Task: estimate the r2SCAN meta-GGA result for SrScGaSiO6 (space group P21/c).
Answer: total magnetic moment per atom 0.00 μ_B/atom

Task: estimate the PET-MAD, on structures that it relaxed and DFT didn't result for the (0001) surface of Co3Ni (space group P63/mmc) (remark: on (0001), next to Co).
Answer: activation energy for dissociative chemisorption of H2O(g) (ML potential energies and geometries) 0.04 eV, MLIP activation barrier E_a for dissociation of adsorbed H2O at MLIP-optimized geometries 0.59 eV, energy of the H2O dissociation transition state, optimised and evaluated with a machine-learned interatomic potential 0.04 eV and H2O dissociation final-state energy E_FS (adjacent fragments, ML potential energies and geometries) -1.55 eV